DFT results

According to MS-PBEl, Zn2AlBiO6 (R3) has a ΔHf of -1.48 eV atom⁻¹.
At the LDA level, silver gallium sulfide (R3m) shows a ΔHf of -0.44 eV atom⁻¹. Experiment gives AgGaS2 (I-42d) a formation enthalpy of -302.8 kJ/mol, or -0.7846 eV/atom (298 K, EMF).
According to LDA, Li3Hg2In3Te8 (P-4) (remark: doubtful: it includes the strain energy of another functional's geometry) has a ΔHf of -0.46 eV atom⁻¹.
At the LDA level, In5As3Sb2 (R3m) (remark: doubtful: it includes the strain energy of another functional's geometry) shows a ΔHf of -0.14 eV atom⁻¹.